First-principles data

1. a-In-Ga-O (cation ratio In:Ga = 1:2), In atom (bonded to 4 O at 2.05 to 2.15 Å), non-defective cell, melt-quench realization 8: LAK on r2SCAN geometries (remark: such values missed their lab check, which had only other elements; a learned potential made the glass) quadrupole coupling C_Q of ¹¹⁵In 270 MHz
2. saddle point for the gas-phase WH(O)₂Cl + AlH₃ → WH₂(O)₂ + AlH₂Cl ligand-exchange reaction, singlet PES, step 1/2: ωB97X-D3(BJ) Al-Cl distance (bond that the reaction forms) 3.91 Å, Al-Cl Mayer bond order (bond that the reaction forms) 0.00
3. Ir(111), with a quarter layer of O in fcc hollows (2×2), N atom (bonded to 2 H and C, and to Ir of the surface; donating 2 H bonds to O) of intact adsorbed tBuNH2, coverage 0.98 per nm²: r2SCAN ΔSCF on r2SCAN+rVV10 geometries (remark: its lab check passed, but had no case like this) core-level N 1s binding energy (from the Fermi level, calibrated to one measured line) 399.25 eV
4. diamond-cubic Ge in Fd-3m, Bi on Ge's site next to P on Ge's site, in its lowest form at each charge: DD-r2SCAN (remark: the pair may not be bound) isotropic principal value of the elastic dipole (positive if it expands the crystal) (charge +2, Fermi level at the valence band top) 7.4 eV
5. ZrHfO₄ in No. 7, W-for-Hf substitution next to a C-for-O substitution, ordered phase of the alloy, minimum-energy defect configuration at each q: hybrid DFT (HSE06) (remark: the supercell may bias an open shell's anisotropy; not checked against measurements) lowest principal value of the elastic dipole (positive if it expands the crystal) (charge -1, Fermi level at the valence band top) 0.4 eV, middle principal value of the elastic dipole (positive if it expands the crystal) (charge -1, Fermi level at the valence band top) 5.8 eV, highest principal value of the elastic dipole (positive if it expands the crystal) (charge -1, Fermi level at the valence band top) 9.9 eV
6. clean InP(001)-(2×4) mixed-dimer reconstruction, reaction SbH3(g) → SbH2* + H* (dissociative adsorption; SbH2 goes to the In atom and H to the P atom) at the two atoms of one dimer (bare In and bare P), in-plane supercell area of 2.77 nm²: transition-state theory on rev-vdW-DF2//r2SCAN+rVV10 (remark: r2SCAN+rVV10 missed its lab check on barriers) log10 of the rate of crossing the barrier in s⁻¹ (from the gas at 1 Torr, per free site, 400 °C) 0.9, log10 of the rate of crossing the barrier in s⁻¹ (from the gas at 1 Torr, per free site, 550 °C) 1.3, log10 of the rate of crossing the barrier in s⁻¹ (from the gas at 1 Torr, per free site, 700 °C) 1.6, log10 of the rate constant of crossing the barrier in s⁻¹ (from the adsorbed state, 400 °C) 7.1, log10 of the rate constant of crossing the barrier in s⁻¹ (from the adsorbed state, 550 °C) 8.0, log10 of the rate constant of crossing the barrier in s⁻¹ (from the adsorbed state, 700 °C) 8.6
7. bare Cu(110), Cl atom (bonded to 2 Cu of the surface) of the adsorbed product of the step MoO2Cl2 → MoO2Cl* + Cl*, coverage 0.93 per nm²: r2SCAN ΔSCF on r2SCAN+rVV10 geometries (remark: not checked against measurements; not fully relaxed in its magnetic state; the product may have lower forms) core-level Cl 2p3/2 binding-energy shift (relative to Cl bonded to Mo in gaseous MoO2Cl2, after adding the adsorbate-free surface's work function) -4.02 eV, initial-state part of the Cl 2p3/2 shift (relative to Cl bonded to Mo in gaseous MoO2Cl2, after adding the adsorbate-free surface's work function) -1.45 eV, final-state (screening) part of the Cl 2p3/2 shift (relative to Cl bonded to Mo in gaseous MoO2Cl2, after adding the adsorbate-free surface's work function) -2.57 eV
8. a-In-Zn-O (cation ratio In:Zn = 5:1), O atom (bonded to 3 In at 2.06 to 2.18 Å), non-defective cell, melt-quench realization 3: LAK on r2SCAN geometries (remark: such values missed their lab check; a learned potential made the glass) quadrupole coupling C_Q of ¹⁷O 4.81 MHz